DFT results

[r2SCAN meta-GGA] UReB₄ [Cmmm], substitutional Nb impurity at the U site, sublattice concentration 1/4: cell length a = 7.264 Å, unit-cell parameter b = 9.300 Å, unit cell dimension c = 3.538 Å, doped-site bond distance d_avg, averaged over the 18 nearest neighbours = 2.752 Å, lattice volume change on a per-atom basis = -2.127 %
[SCAN+rVV10] TiNi2Si2 [I4/mmm] (remark: doubtful: it includes the strain energy of another functional's geometry): ΔE_f = -0.68 eV/atom
[DFT (PBEsol)] CuBSe₂ [C2/m], substitutional Bi impurity at the Se site (4-fold site), sublattice concentration 1/16: substitution energy = 1.65 eV
[HSE12] ordered InAs₀.₄Sb₀.₆ [Cm]: CBM effective mass = 0.02 mₑ
[HSE06 hybrid DFT] BeZn2Te3, (100) film, about 8 Å thick ({110} on the underlying cubic axes): EA = 2.98 eV
[r2SCAN meta-GGA] CaCuW₂O₈ [P1̄], neutral missing O atom (site 3 of 4), 36 atoms per supercell: M_tot per cell = 1 μB, maximum site-projected spin moment = 0.604 μB
[DFT (PBEsol)] (010)-oriented SrCa₂Au surface [Pnma], thickness t = 5.0 Å: surface energy γ = 0.50 J m⁻²
[DFT (PBEsol)] (112̄0)-oriented MgCd₄Se₂Te₃ surface [R3m], thickness t = 6.7 Å: E_vac − E_VBM = 5.48 eV
[r2SCAN+D3(BJ)-ATM] Al4PAsSb2 [P3m1], Ti substituting for Al (next to 1 As and 3 Sb), 1 in 36: M_tot per cell = 1 μB, maximum site-projected spin moment = 0.862 μB
[HSE06 hybrid DFT] YRh₂GaSi [P4/nmm], substitutional Hf impurity at the Y site, sublattice concentration 1/8 (remark: doubtful): substitution energy = 0.72 eV
[DFT (PBEsol)] ZrNiAuAl, (10-10) film, about 11 Å thick: density of states within about 0.2 eV of the Fermi energy = 0.645 states/eV per atom
[PET-OMat-S (machine-learned potential)] NbVCo2 [P4/mmm], (110) surface, 7.8 Å film: surface energy γ = 2.24 J m⁻²
[DFT (PBEsol)] Nb₃W₂Mo₄ [P3̄m1], substitutional vanadium impurity at the Mo site (next to 4 Nb and 4 W), sublattice concentration 1/16: substitution energy = 0.08 eV
[r2SCAN meta-GGA] Zr₄GaSi, thin film exposing the (101) face, slab thickness of about 8 Å, surface indexed in the ordered cell: density of states within about 0.2 eV of the Fermi energy = 0.849 states/eV per atom
[r2SCAN meta-GGA] CoNi5Si6 [Pmm2], neutral Si-on-Ni antisite (site 2 of 5), 48-atom cell, from the pure elements: E_form = 3.38 eV
[optB86b-vdW] (100)-oriented RhNi₃ surface [I4/mmm], thickness t = 7.1 Å: net magnetic moment μ = 0.72 Bohr magnetons per atom
[HSE03] (101̄0)-oriented CaMgAl surface [P6̄2m], thickness t = 20.3 Å: calculated bandgap = 0.00 eV
[MACE-MPA-0 (machine-learned potential)] Ti₆Co₇ [R3̄m]: lowest zone-center optical phonon frequency (negative if imaginary) = 83.10 cm^-1
[rMS-RPBEl] Pt₂Al₃ [P3̄m1], substitutional Zn impurity at the Pt site, 8.33% Zn substitution: density of states within about 0.4 eV of the Fermi energy = 0.189 states/eV per atom
[r2SCAN meta-GGA] Pt₄NiCu₅, thin film exposing the (100) face, film thickness ~13 Å, plane indexed on the ordered lattice, Co replacing the outermost Cu atoms: work function = 4.80 eV
[HSE06 hybrid DFT] CaLa2ZrO6 [P21/c], F substituting for O (site 3 of 3), 1 in 24: cell length a = 5.810 Å, unit-cell parameter b = 5.989 Å, unit cell dimension c = 10.23 Å, doped-site bond distance d_avg, averaged over the 4 nearest neighbours = 2.458 Å, lattice volume change on a per-atom basis = 0.806 %
[r2SCAN+rVV10] HgGaTeI [P3m1], two-dimensional (2D) nanosheet, 2-layer stack (remark: doubtful): E_vac − E_VBM = 4.96 eV
[DFT (PBEsol)] CePt4B [P6/mmm], neutral Ce vacancy (18-fold site), 36-atom cell: mean outward relaxation of the nearest neighbours around the defect = -0.011 Å, maximum host-atom displacement Δr_max = 0.162 Å
[r2SCAN meta-GGA] La₂Rh₄AgSb₃ [P4̄m2], substitutional Ba impurity at the La site, sublattice concentration 1/8: density of states within about 0.4 eV of the Fermi energy = 0.596 states/eV per atom